{"compound": "Ti5MoN6", "space_group": "C2/m", "system": "-3.6% uniaxial strain along [001]", "method": "r²SCAN", "mean atomic volume [Å³/atom]": 9.5}
{"compound": "Hg2STe", "space_group": "P63mc, no. 186", "method": "Stillinger-Weber (force field)", "mean atomic volume [Å³/atom]": 29.0}
{"compound": "Cu2AuAg", "space_group": "Pmm2, no. 25", "system": "+0.5% biaxial strain in the (001) plane", "method": "PET-MAD-S 1.6 (machine-learned potential)", "mean atomic volume [Å³/atom]": 14.8}
{"compound": "In2Au2O3S3", "space_group": "C2, no. 5", "system": "+2% biaxial strain in the (100) plane", "method": "PBEsol", "mean atomic volume [Å³/atom]": 17.9}
{"compound": "MnFe2Pt4Ni5", "space_group": "Pmm2", "method": "PET-OMat-S (machine-learned potential)", "mean atomic volume [Å³/atom]": 12.8}
{"compound": "TiHf3O8", "space_group": "C2/m", "method": "vdW-DF2", "mean atomic volume [Å³/atom]": 12.7}
{"compound": "Cs2RbTaSe8", "space_group": "I-42m, no. 121", "method": "LDA", "mean atomic volume [Å³/atom]": 30.2}
{"compound": "InNbO2S2", "space_group": "Cmmm", "method": "PBE", "mean atomic volume [Å³/atom]": 16.9}
{"compound": "GeSi7", "space_group": "Amm2", "system": "at 6 GPa", "method": "PBEsol", "mean atomic volume [Å³/atom]": 19.2}
{"compound": "rocksalt SrTe", "space_group": "Fm-3m, no. 225", "system": "-2.4% biaxial strain in the (111) plane", "method": "CHGNet 0.3.0 (machine-learned potential)", "mean atomic volume [Å³/atom]": 37.1}
{"compound": "Ta6WC7", "space_group": "C2/m", "method": "LDA", "mean atomic volume [Å³/atom]": 10.7}
{"compound": "ZrHfO4", "space_group": "R-3m, no. 166", "method": "LDA", "mean atomic volume [Å³/atom]": 10.5}